First-principles data

At the G0W0 from r²SCAN + r²SCAN relaxation energies level, C on O's site in ZrSiO4 [I41/amd] (remark: the host's gap may be too narrow; not converged with the cell's size; not checked against measurements) shows a (2-/-) charge transition level above the VBM of 4.71 eV.